## Hf3W2MoB4 (#38)
r2SCAN results
ΔH_f: -0.60 eV atom⁻¹

## LaDyIn2O6 (#31)
r2SCAN, of the electrons alone, at long wavelengths results
optical anisotropy Δn: 0.044
refractive index: 2.088

## GeSe2 (#164)
optB88-vdW results
ΔH_f: -0.11 eV atom⁻¹
lab value: GeSe2 (phase not stated): formation enthalpy -93.2 kJ/mol (298.15 K)

## TiMo (Pm-3m)
r2SCAN+rVV10 results
theoretical density: 7.68 g/cm3
cohesive energy per atom: 5.46 eV atom⁻¹
density of states at the Fermi level: 1.788 per eV per atom

## BaPd5Sn3 (Cmcm)
r2SCAN results
r2SCAN plasma frequency: 3.22 eV
r2SCAN resistivity of a square wire of width 8 nm at room temperature: 48.3 μΩ-cm
r2SCAN electron-phonon resistivity at 77 K in the Ziman approximation: 9.96 μΩ-cm
r2SCAN Drude scattering time τ at room temperature: 10.2 fs
temperature coefficient of resistivity (TCR) due to electron-phonon scattering at room temperature, calculated with r2SCAN: 0.343 % per K
r2SCAN electrical resistivity anisotropy ratio (max/min): 1.71

## TlAgO2 (#166)
r2SCAN+rVV10 results
ΔH_f: -0.58 eV atom⁻¹

## Ti3Sn7O20 (#65)
HSE06 results
calculated minimum direct band gap: 3.73 eV

## AgCu2(O2)(SO4)2 (#2)
r2SCAN+U, harmonic results
average phonon frequency (r2SCAN+U): 450 cm^-1
E_ZPE (r²SCAN+U): 83.6 meV/atom
maximum phonon frequency ω_max calculated with r²SCAN+U: 1238 cm^-1
volumetric specific heat at 298 K from r2SCAN+U harmonic phonons: 2.318 MJ/(m³·K)

## V5Al2C3 (#166)
r2SCAN results
theoretical density: 5.09 g/cm3
energy above the convex hull of competing phases: 3 meV/atom
cohesive energy per atom: 5.93 eV atom⁻¹
density of states at the Fermi level: 0.50 per eV per atom

## ilmenite-type CuVO3 (#148)
AMSET without the carriers' screening of phonons (r2SCAN's bands fitted to HSE06's, with spin-orbit coupling) results
AMSET-calculated electron mobility μ_e at 900 K: 1 cm2/V·s
(S²σ)_max (n-type, T = 900 K, AMSET): 7.5 μW/(cm K²)
AMSET thermopower at n = 10¹⁹ cm⁻³ and T = 900 K: -652 μV/K
peak dimensionless figure of merit for electron carriers at 900 K with an assumed phonon thermal conductivity κ_ph: 0.60
AMSET electron mobility along the second-best axis at 900 K: 1 cm2/V·s
electron POP scattering rate at 900 K (undoped crystal): 378.1 per ps

## LiNb3O8 (#14)
fully quasi-harmonic phonons in HSE06 (with r2SCAN's k-mesh correction) results
directionally averaged coefficient of linear thermal expansion at room temperature from HSE06 within the full quasiharmonic approximation: 12.1 ppm/K

## Sc4CSb2 (#139)
PBEsol results
modulus of rigidity: 45 GPa
Young's modulus: 114 GPa

## LaMg2Bi2 (P-3m1), (11-21) surface
r2SCAN results
work function Φ: 3.54 eV

## Fe3GaAl (R-3m), (10-11) surface
r2SCAN results
work function Φ: 4.35 eV

## K2Cu3GaSe4 (C222)
r2SCAN+rVV10 results
magnetic moment: 0.00 μ_B/atom

## cubic AlSb
AMSET without the carriers' screening of phonons (r2SCAN's bands fitted to HSE06's, with spin-orbit coupling) results
p-type Seebeck coefficient S (10¹⁹ cm⁻³, 600 K, AMSET): 346 μV/K
polar optical phonon scattering rate of holes in the pure crystal at 600 K: 21.4 per ps
relative contribution of polar optical phonons to hole scattering in the pure crystal at 600 K: 81 %
σ (p = 10¹⁹ cm⁻³, 600 K, AMSET): 151 S/cm

## Fe2CoAl (Immm)
phonons alone in PBEsol, with the spins held in order, at 300 K results
phonon-limited electron MFP at room temperature: 10.8 nm
intrinsic (phonon-limited) resistivity ρ at room temperature: 10.82 μΩ-cm

## Mn2Ir (#63)
r2SCAN results
V/N: 13.8 A^3/atom

## Sc4As3S (#65)
r2SCAN results
V/N: 19.8 A^3/atom

## Sr2CuTeO6 (I4/m)
r2SCAN+U+rVV10 results
modulus of rigidity: 57 GPa
Young's modulus: 152 GPa

## HgZn3Te4 (I-42m)
r2SCAN results
magnetic moment: 0.00 μ_B/atom

## 6H-perovskite Ba3MgSb2O9
r2SCAN results
theoretical density: 6.36 g/cm3
energy above the convex hull of competing phases: -65 meV/atom
cohesive energy per atom: 5.10 eV atom⁻¹

## AgCuHgGeTe4 (#82)
HSE06 results
phonon mean free path at which the normalized cumulative κ_L reaches 0.5 (BTE with HSE06, T = 300 K): 89.9 nm
proportion of heat-carrying phonon scattering due to 4-phonon interactions at room temperature (Peierls-Boltzmann equation, HSE06 hybrid functional): 19.8 %

## BaLa2O4 (#227)
perturbation theory (r2SCAN) results
ε_∞ (AMSET input): 3.7